Q: What does r²SCAN give for Hf2Zr4Ti intermetallic in C2/m, no. 12?
A: The modulus of elasticity in shear is 34.7 GPa, the Young's modulus (Y) is 92.4 GPa, the Poisson's ratio (μ) is 0.33, the D_calc is 8.20 g/cc, the incompressibility K is 91.0 GPa and the universal elastic anisotropy index is 1.7.

Task: estimate the r²SCAN+U result for BaVOF4 in Pca21.
Answer: modulus of elasticity in shear 26.0 GPa, Young's modulus (Y) 67.9 GPa, Poisson's ratio (μ) 0.31, D_calc 4.81 g/cc, incompressibility K 55.0 GPa and universal elastic anisotropy index 1.0